Simulation summary

formula; system; theory; remark; ΔE_seg referenced to the film's central layers (negative if exothermic) [eV per La]
a free-standing (100) film of 6 cation layers cut from polar orthorhombic (Pca21) HfO2; polar axis c, 1×2 cell, bare, doped with 1 La for Hf and 1 F for O per 51 Å² cell, dopants in the outermost cation layer; one-shot HSE06 on r²SCAN+rVV10 orbitals and geometries; "the same calculation in r2SCAN+rVV10 missed its lab check; the doped film is only metastable"; -2.436
T-phase (P42/nmc) ZrO₂ (101) film with 6 layers of metal ions and vacuum on both sides; indexed on a 3.6 × 3.6 × 5.2 Å cell, with 2 H2O taken up on each face, doped with 2 La for Zr and 1 O vacancy per 45 Å² cell, dopants in the second cation layer; LDA on r²SCAN+rVV10 geometries; "the same calculation in r2SCAN+rVV10 missed its lab check; includes a lasting rearrangement of the host"; -0.471
unsupported ultrathin film of rutile-phase TiO₂ (P42/mnm) consisting of 6 cation planes parallel to (110); 2×1 cell, bare, doped with 1 La for Ti and 1 F for O per 38 Å² cell, dopants in the outermost cation layer; LDA on r²SCAN+rVV10 geometries; the same calculation in r2SCAN+rVV10 missed its lab check; -1.834
a free-standing (101) film of 6 cation layers cut from tetragonal (P42/nmc) Hf0.5Zr0.5O2; indexed on a 3.6 × 3.6 × 5.2 Å cell, Hf and Zr in alternate planes, with 2 H2O taken up on each face, doped with 1 La for Hf and 1 interstitial H per 45 Å² cell, dopants in the outermost cation layer at the face with the higher vacuum level before doping; r²SCAN+rVV10; this method missed its lab check; -1.803